Within r2SCAN+rVV10, NaY3Bi2Te2 (space group R-3m) is found to have a magnetic moment of 0.00 μB/atom.
Within r²SCAN, CuLaO$_{3}$ (space group Pm-3m, cubic) is found to have a magnetic moment of 0.00 μB/atom.
Within r²SCAN, InHg$_{2}$Pd$_{2}$ (space group P4/mbm, tetragonal) is found to have a magnetic moment of 0.00 μB/atom.
Within r²SCAN, PbBi2Ta2O9 (space group Fmm2) is found to have a magnetic moment of 0.00 μB/atom.
CrAgNaO$_{4}$ (space group Pnma, orthorhombic) was studied in r2SCAN+rVV10, where its magnetic moment equals 0.00 μB/atom.
Within r2SCAN+rVV10, PbCl2-type SnCl$_{2}$ is found to have a magnetic moment of 0.00 μB/atom.
HfPbSe$_{3}$ (space group Cmcm, orthorhombic) was studied in r²SCAN, where its magnetic moment equals 0.00 μB/atom.
Within r²SCAN, CaSr$_{6}$H$_{12}$Br$_{2}$ (space group P-6, hexagonal) is found to have a magnetic moment of 0.00 μB/atom.
La$_{4}$GeC$_{4}$ (space group Cc, monoclinic) was studied in GGA-PBEsol, where its magnetic moment equals 0.00 μB/atom.
Within r²SCAN, NaAlSeS (space group Cc) is found to have a magnetic moment of 0.00 μB/atom.
Bi$_{4}$Nb (space group P4/mcc, tetragonal) was studied in GGA-PBE, where its magnetic moment equals 0.00 μB/atom.
Within r²SCAN, CuMgGe (space group F-43m, cubic) is found to have a magnetic moment of 0.00 μB/atom.
Within r²SCAN, AcCa$_{2}$HF$_{6}$ (space group Imm2, orthorhombic) is found to have a magnetic moment of 0.00 μB/atom.
Sc$_{2}$AgKO$_{4}$ (space group P-3m1, trigonal) was studied in r2SCAN+rVV10, where its magnetic moment equals 0.00 μB/atom.
Within r²SCAN, BiPbCsS$_{3}$ (space group P3m1, trigonal) is found to have a magnetic moment of 0.00 μB/atom.
Ga(NH2)F2 (space group Amm2) was studied in HSE06+D3, where its magnetic moment equals 0.00 μB/atom.
Y$_{4}$P$_{3}$Se (space group Pm-3m, cubic) was studied in r²SCAN, where its magnetic moment equals 0.00 μB/atom.
Within GGA-PBE, Tc4Fe2GeSi (space group R-3m) is found to have a magnetic moment of 0.00 μB/atom.
Within r2SCAN+rVV10, RbICl$_{2}$ (space group R-3m, rhombohedral) is found to have a magnetic moment of 0.00 μB/atom.
LaLiSe2 (space group I4_1/amd) was studied in r2SCAN+rVV10, where its magnetic moment equals 0.00 μB/atom.
Within HSE06, GaBeCuTe$_{3}$ (space group C222$_{1}$, orthorhombic) is found to have a magnetic moment of 0.00 μB/atom.
NaOsAlH6 (space group F-43m) was studied in r2SCAN+rVV10, where its magnetic moment equals 0.00 μB/atom.
Within r2SCAN+rVV10, GaSbO$_{3}$ (space group R3m, rhombohedral) is found to have a magnetic moment of 0.00 μB/atom.
ZnNa$_{2}$Br$_{4}$ (space group Pmn2$_{1}$, orthorhombic) was studied in GGA-PBEsol, where its magnetic moment equals 0.00 μB/atom.